Simulation summary

With HSE06 (relaxed in HSE06), we obtain for O_i in a-Ga-Zn-O (Ga:Zn = 5:1) (at a site where it rests at charge 0 as a peroxide ion, with O bonded to Ga at 1.92 Å, Ga at 2.02 Å, and O bonded to Zn at 1.99 Å, Ga at 2.05 Å) (remark: a learned potential made the glass; not checked against measurements, and a related check on crystals missed; one site in one model) an effective electron–electron correlation energy U of -0.17 eV.
Calculations on the C-Na pair (C<sub>Si</sub>–Na<sub>i</sub>) in silicon (Si) (net spin 1 μB at charge 0 and 0 μB at charge -1) with HSE06 (remark: one charge is never the lowest (negative U); the pair isn't bound at some charges; such values missed their lab check) yield an emission linewidth at 0 K for electron capture by the 0 charge state of 0.10 eV and an emission FWHM at 0 K for hole capture in charge state -1 of 0.10 eV.
With r²SCAN+rVV10 with HSE06 band edges, we obtain for N in an interstitial position (N<sub>i</sub>) in tetragonal ordered Mg<sub>0.5</sub>Zn<sub>0.5</sub>Se (No. 115) (an ordered alloy, with the pure elements as reservoirs) (remark: a lower state may be missing; not checked against measurements) a formation energy ΔE<sub>f</sub> with the Fermi level at the center of the bandgap of 3.20 eV and an equilibrium charge state for a mid-gap Fermi level of 0.00 e.
Calculations on H at an interstitial site in amorphous In-Ga-Zn oxide (In:Ga:Zn = 10:1:1 at. ratio) (177-atom sample no. 2) with HISS + transition-state theory with r²SCAN prefactors (remark: a learned potential made the glass; the activation energy is too high, to judge by measurements) yield an activation energy of diffusion for the defect in the +1 charge state, 100–400 °C of 1.63 eV and a log10 of the frequency factor D<sub>0</sub> for diffusion in cm²/s, charge +1, 100–400 °C of -0.7.
Calculations on Pd replacing Al (Pd<sub>Al</sub>) in monoclinic ordered Ga<sub>0.125</sub>Al<sub>0.875</sub>N (No. 8) (an ordered alloy, on the 2a site with 4 N neighbours at a mean 1.90 Å) with r²SCAN with HSE06 band edges (remark: less sure for a partly filled d or f shell; the host's gap may be too narrow) yield an E(+/2+) - E<sub>VBM</sub> of 0.44 eV, an E<sub>CBM</sub> - E(+/2+) of 4.79 eV, an E(0/+) - E<sub>VBM</sub> of 1.29 eV, an E<sub>CBM</sub> - E(0/+) of 3.94 eV, an E(-/0) - E<sub>VBM</sub> of 2.69 eV and an E<sub>CBM</sub> - E(-/0) of 2.54 eV.
With r2SCAN, we obtain for an O atom (bonded to 1 Ga and 3 Zn; 3.00 Å from the defect) at interstitial H (charge -1; as a hydroxyl; nearest metals Zn at 2.4 Å, Zn at 2.4 Å, Ga at 2.5 Å, Zn at 2.9 Å and Zn at 3.1 Å) in amorphous gallium zinc oxide with an atomic Ga:Zn ratio of 1:2 (remark: not checked against measurements; a learned potential made the glass; metals trap two of the electrons, and in HSE06 such forms are almost never as stable as charge +1; includes a lasting rearrangement of the glass; without the cell's charged background, about 0.2 eV higher per unit of positive charge; with the core hole its sign may differ) an initial-state O 1s core-level binding energy shift relative to the O average in the defect-free film of -0.48 eV and a defect-induced initial-state shift in the O 1s binding energy of the same atom of -0.07 eV.
With r2SCAN, we obtain for interstitial Pd in Mo2N (I41/amd) a Bader charge on Pd of -0.75 e, an atomic magnetic moment of palladium of 0 μ_B, a V<sub>rel</sub> of 19.7 Å3, a d<sub>min</sub>(Pd-Mo) of 2.35 Å and a d<sub>min</sub>(Pd-N) of 2.80 Å.
Calculations on the encounter complex of the gas-phase protolysis ZnCl2 + (CH3)2NNH2 → Zn(CH3N(CH3)NH)Cl + HCl (spin multiplicity 1) with PBE0-D3(BJ)//ωB97X-D3(BJ) (remark: not checked against measurements) yield a H − H(separated reactants) at 298 K of -107.7 kJ mol⁻¹.
Calculations on diffusion of the pair of substitutional Mo and a vacancy on Ti sites in bulk C54 TiSi2 with PBEsol (remark: not checked against measurements) yield an E<sub>mig</sub> of 5.19 eV.
Calculations on an Al vacancy near the SiO<sub>2</sub>/polar-Al<sub>0.25</sub>Ga<sub>0.75</sub>N interfaces (3.9 Å into the Al0.25Ga0.75N from interface 2, the N face, (000-1), of Al0.25Ga0.75N against SiO2, at a site bonded to 4 N) with TASK (remark: one site in one model; a metastable level in HSE06; the defect moves or rebonds away from this site; not converged with the cell's size; a broken-symmetry spin state; the same calculation in HSE06 missed its lab check) yield a thermodynamic charge transition level ε(+2/+1) referenced to the Al<sub>0.25</sub>Ga<sub>0.75</sub>N valence band maximum of 0.09 eV.
With r2SCAN, we obtain for an In atom (bonded to 6 O; to 7 O without the defect; 2.56 Å from the defect) at an O vacancy (charge +2; the missing O was bonded to 3 In and 1 Ga; nearest metals In at 2.1 Å, In at 2.2 Å, In at 2.6 Å, Ga at 2.6 Å and In at 3.6 Å) in amorphous indium gallium oxide with an atomic In:Ga ratio of 3:1 (remark: such values missed their lab check, which had only other elements; a learned potential made the glass; the sign means little, as η is near 1) a quadrupole coupling constant C_Q of ¹¹⁵In of 179 MHz and an EFG tensor asymmetry of 0.91.
Calculations on Se on O's site in β-Ga2O3 (C2/m) (on the O site with 4 Ga neighbours at a mean 2.01 Å, net spin 0 μB at charge +4 and 1 μB at charge +3, in a metastable form at charge +3) with HISS (remark: it has rearranged away from the named sites; one charge is never the lowest (negative U); an unsure charge correction; from an extrapolated curve; such values missed their lab check) yield a structural relaxation energy of the q = +3 state from the atomic positions of the q = +4 state of 2.47 eV and a mean number of phonons emitted (Huang–Rhys factor) on relaxing in charge state +3 from the charge +4 geometry of 61.
Calculations on a bilayer of WSSe (Se-W-S from the bottom) on WSSe (S-W-Se from the bottom) sliding from AbA BcB to AbA CaC stacking (at +2% biaxial strain, sites lettered from the bottom, anions in capitals) with LDA (remark: not checked against measurements) yield a monolayer 2D elastic constant C11 of 125.3 N/m and a monolayer 2D elastic constant C12 of 24.4 N/m.
Calculations on Pd replacing Si (Pd<sub>Si</sub>) in β-silicon nitride (charge -2, spin 1, about Cs symmetry, nucleus: N with 2 Si at 1.65 Å and 1 Pd at 2.06 Å, 2.06 Å from the atom with the most spin) with HSE06 yield a ¹⁴N Fermi contact hyperfine constant of 22.6 MHz, a ¹⁴N anisotropic hyperfine constant b (A∥ = a + 2b) of 4.42 MHz, a quadrupolar coupling constant C<sub>Q</sub> for nitrogen-14 of -2.16 MHz, an asymmetry parameter of the electric-field-gradient (EFG) tensor of 0.26, a net unpaired spin inside the atomic Voronoi polyhedron of 0.176 electrons and a site-projected net spin of s character (PAW sphere) of 0.017 electrons.
With r²SCAN+rVV10, we obtain for a 5-layer stack of H-MoTe2 in AbA BcB CaC BcB CaC stacking (sites lettered from the bottom, anions in capitals) (remark: not checked against measurements) an average electrostatic potential at the atoms of layer 5 relative to those of layer 4 (layers numbered from the bottom) of -55.2 mV and an areal density of electrons transferred upward from layer 4 to layer 5 of 1.65 ×10¹² cm⁻².
With r²SCAN + transition-state theory with a kT/h prefactor, we obtain for an undercoordinated N atom with a dangling bond and back bonds to two Ga and one Al near the interface between Al<sub>2</sub>O<sub>3</sub> and (0001) Al<sub>0.25</sub>Ga<sub>0.75</sub>N (1.1 Å into the Al0.25Ga0.75N from interface 2, the N face, (000-1), of Al0.25Ga0.75N against Al2O3, total charge 0, reaction: N-H → bare N + H on a nearby anion) (remark: one path at one site in one model; not checked against measurements) a log10(k<sub>f</sub>/s⁻¹) with zero-point energy correction at 125 °C of -12.5 and a log10(k<sub>f</sub>/s⁻¹) with zero-point energy correction at 400 °C of -1.9.
Calculations on N replacing S (N<sub>S</sub>) in 2H-molybdenum disulfide (2H polytype, at the measured lattice, charge -1, C3v symmetry, local vibrational mode: the highest of 3) with r2SCAN yield a Δω<sub>harm</sub> (¹⁴N → ¹⁵N at the defect N) of -17.1 cm-1.
Calculations on the reaction AlH(Cp)* → Al(Cp)* + H* on Al/Cu-terminated η2-CuAl(001) (axes b < c < a) with harmonic transition-state theory on r²SCAN+rVV10//rev-vdW-DF2 (remark: the same calculation in rev-vdW-DF2 missed its lab check on barriers) yield a 200 °C forward rate constant, log10(k/s⁻¹) of 8.2, a 300 °C forward rate constant, log10(k/s⁻¹) of 9.2, a 400 °C forward rate constant, log10(k/s⁻¹) of 9.7 and a log10 of the backward rate constant in site⁻¹ s⁻¹ at 300 °C and unit coverages of 13.0.
Calculations on Os on Mg's site in MgO (Fm-3m) (charge -1, spin 1/2, about D4h symmetry, nucleus: Mg with 6 O at 1.90 to 2.13 Å, 4.33 Å from the atom with the most spin, mean of 2 alike) with PBEsol on HSE06 geometries (remark: the isotropic part lacks core polarization) yield a ²⁵Mg isotropic hyperfine coupling constant of -14.5 MHz and an anisotropic ²⁵Mg hyperfine coupling constant b (A∥ = a + 2b) of -0.48 MHz.
Calculations on F trapped at a vacancy of N in VN (P-6m2) (F next to 6 V and 8 N) with r2SCAN yield a F vibrational energy ħω (lowest of three modes, frozen host lattice) of 50 meV, a second-lowest of the three local vibrational mode energies of F (host atoms fixed) of 50 meV and a highest vibrational mode energy ħω of F (host atoms fixed) of 50 meV.
Calculations on the third transition state (TS3) in the aqueous cleavage of the Si-Si bond of SiF<sub>3</sub>-SiH<sub>2</sub>F, a cluster model of silicon, by HF<sub>2</sub>⁻ (3 further explicit waters, etchant at 1 mol/L, associative path; at this point: Si-F forms and H transfer) with B3LYP-D4/C-PCM yield a distance between the central Si and the leaving Si of 2.328 Å, an unsigned wavenumber of the imaginary mode of 122 cm-1, a forming Si–F bond distance of 2.366 Å and a forming bond–leaving group bond angle of 66 °.
With rev-vdW-DF2//r²SCAN+rVV10, we obtain for the reaction Ga(NH3)* + 3 F* → GaF3(NH3)(g) at the added Ga atom (originally bonded to 6 F) on (01-12) surface of GaF<sub>3</sub> with one extra GaF<sub>3</sub> unit (2.01 nm² cell) (remark: not checked against measurements) an energy change on desorption of the etch product of 2.47 eV.
With PBEsol on r²SCAN+rVV10 geometries, we obtain for a freestanding ZrO<sub>2</sub> membrane with (011) faces and 12 cation layers, derived from the centrosymmetric Pbcn polymorph (indexed on a 5.0 × 5.6 × 5.2 Å cell, bare) (remark: not checked against measurements; the Pbcn crystal isn't quite a minimum; it may have no barrier to the lower form; only metastable) a specific surface energy (mean of both faces) of 1.58 J m-2 and an E<sub>rel</sub> (reference: bulk monoclinic P21/c) of 475.2 meV per cation.
Calculations on the gas-phase ligand exchange Ru(CH<sub>2</sub>CHCH<sub>2</sub>)<sub>2</sub>(cod) + Si<sub>2</sub>H<sub>6</sub> → RuH(CH<sub>2</sub>CHCH<sub>2</sub>)(cod) + CH<sub>2</sub>CHCH<sub>2</sub>SiH<sub>2</sub>SiH<sub>3</sub> (cod: 1,5-cyclooctadiene) with PW6B95-D3(BJ)//ωB97X-D3(BJ) (remark: not checked against measurements) yield an enthalpy of the singlet transition state relative to the separated reactants at 298 K of 101.9 kJ mol⁻¹.
Calculations on the Al-H pair (Al<sub>Y</sub>–H<sub>i</sub>) in C-type yttrium oxide (charge 0, spin 1/2, on the Y site with 6 O at a mean 2.28 Å, about C1 symmetry, nucleus: O with 1 H at 1.90 Å and 3 Y at 2.19 to 2.21 Å, 1.9 Å from the atom with the most spin) with HSE06 (remark: this charge is never the stable one) yield a p-projected spin magnetization within the atom's PAW sphere of 0.225 electrons.
With r2SCAN, we obtain for C migration in bulk fcc Cu (remark: this method missed its lab check) an activation energy for interstitial C migration of 1.16 eV.
With r2SCAN, we obtain for a Zn atom (bonded to 4 O; 3.43 Å from the defect) at an O vacancy holding one H (charge +1; as H on metal; the missing O was bonded to 3 In; nearest metals In at 2.1 Å, In at 2.3 Å, In at 2.5 Å, In at 3.1 Å and In at 3.2 Å) in In-Ga-Zn oxide (amorphous, 4:1:1 metal atomic ratio) (remark: not checked against measurements; a learned potential made the glass; without the cell's charged background, about 0.2 eV higher per unit of positive charge; with the core hole its sign may differ) an initial-state Zn 1s core-level binding energy shift relative to the Zn average in the defect-free film of 0.15 eV and a defect-induced initial-state shift in the Zn 1s binding energy of the same atom of -0.14 eV.
With harmonic transition-state theory on RPBE//rev-vdW-DF2, we obtain for the reaction Ni(CH3N(CH3)CH2CHN(CH3)CH3)Cl2* → NiCl2* + CH3N(CH3)CH2CHN(CH3)CH3* on Ni/Si-terminated NiSi(010) (axes b < a < c) (remark: may include a sideways shift of the top layer, which this method favours; further bonds break past the saddle) a 200 °C forward rate constant, log10(k/s⁻¹) of 13.0, a 300 °C forward rate constant, log10(k/s⁻¹) of 13.1, a 400 °C forward rate constant, log10(k/s⁻¹) of 13.1 and a log10 of the backward rate constant in site⁻¹ s⁻¹ at 300 °C and unit coverages of 4.6.
With RPBE on rescaled r²SCAN geometries, we obtain for I bound to a monovacancy in cubic platinum (Pt) (No. 225) (I next to 12 Pt) (remark: not checked against measurements; run without spin, though r2SCAN would give the crystal moments; the small cell strains the interstitial, raising its energy) a binding energy E<sub>b</sub> between the vacancy and the I interstitial (zero-point vibrations omitted, positive if binding is favourable) of 5.12 eV and an energy released when the vacancy captures an interstitial I atom (positive if exothermic, with r²SCAN zero-point correction) of 5.14 eV.
With r²SCAN with a full core hole, we obtain for an O atom (neighbours Zn at 1.94 Å (which has 4 O), Zn at 1.96 Å (4 O), Zn at 1.97 Å (4 O), Zn at 1.99 Å (4 O)) in amorphous gallium zinc oxide with an atomic Ga:Zn ratio of 1:5 (defect-free, quenched sample 7, 1 eV broadening, energy scale calibrated to ZnO's measured peak) (remark: such values missed their lab check; a learned potential made the glass) an O K-edge XANES onset energy at σ = 0.25 Mb of 532.43 eV, a centre of gravity of the oxygen K-edge X-ray absorption spectrum over 528–548 eV of 538.63 eV, an O K-edge XAS peak position (1st of 2 peaks) of 535.0 eV and an energy position of oxygen K-edge XANES peak 2 of 2 of 543.0 eV.
Calculations on interstitial Cl (Cl<sub>i</sub>) diffusion in zincblende zinc sulfide (path: the lowest for long-range travel, charge -1) with PBEsol (remark: not checked against measurements) yield an E<sub>mig</sub> of 0.30 eV, a migration volume (positive if pressure raises the barrier) of -6.1 Å3, a biaxial strain sensitivity of the activation energy for migration, (001) plane, tension positive, signed minimum over orientations of 21 meV/%, a maximum ∂E<sub>m</sub>/∂ε<sub>biax</sub> over orientations, (001) plane, tensile strain positive of 30 meV/%, a minimum strain derivative of the migration barrier over orientations, uniaxial stress along [110] (tensile strain positive) of -59 meV/% and a largest (most positive) strain coefficient of the migration energy among orientations, under uniaxial tension along [110] of 90 meV/%.
With harmonic transition-state theory on rev-vdW-DF2, we obtain for the reaction AlH(CH<sub>3</sub>)<sub>2</sub>* → AlH(CH<sub>3</sub>)* + CH<sub>3</sub>* on Al/Ni-terminated NiAl(110) precovered with 7.5 Cl per nm² (0.94 nm² cell) (remark: this method missed its lab check on clean surfaces' barriers) a log10 of the backward rate constant in site⁻¹ s⁻¹ at 300 °C and unit coverages of 5.1 and a log10 of the reactive uptake coefficient at 300 °C, excluding site blocking by the layer of 0.0.